A 2D sheet of ThTe$_{3}$ (P2$_{1}$/m) (2 layers thick) was studied in LDA, where its computed band gap equals 0.59 eV. CoNi$_{3}$B$_{2}$ (Fmm2) was studied in PET-OMat-S (machine-learned potential), where its formation energy equals -0.26 eV per atom. Ba substituting for Y (site 2 of 2) in Y2Sc3GaN6 (P3m1) (1 in 8) was studied in PBEsol, where its computed gap between filled and empty levels equals 0.000 eV. The (0001) surface of W2Mo5 (R-3m) (12.7 Å film) was studied in PBE, where its density of states within about 0.2 eV of the Fermi level equals 0.785 states/eV per atom.